Simulation summary

An O atom (bonded to 2 In and 2 Ga; 2.58 Å from the defect) at an O vacancy holding two H (charge +2; as one H on metal and a hydroxyl; the missing O was bonded to 3 In and 1 Ga; nearest metals In at 2.1 Å, Ga at 2.1 Å, In at 2.4 Å, In at 2.6 Å and In at 3.3 Å) in amorphous In-Ga oxide (In:Ga = 2:1) was studied in r2SCAN (remark: not checked against measurements; a learned potential made the glass; without the cell's charged background, about 0.2 eV higher per unit of positive charge; with the core hole its sign may differ), where its initial-state chemical shift of the O 1s binding energy from its mean in the defect-free film equals 0.56 eV and its change in the atom's initial-state O 1s binding energy on introducing the defect equals 0.49 eV.